First-principles data

r2SCAN+rVV10 gives Ca2NiTiO5 (No. 11) a volume of 11.5 Å³/atom.
HSEsol predicts that Rb2Sn4TeI8 (No. 87) has a calculated band gap of 2.23 eV.
r²SCAN predicts that SrMg2P2 (No. 164) has a formation energy of -1.16 eV/atom.
optB86b-vdW predicts that BiSiS3 (No. 148) has a formation energy of -0.52 eV/atom.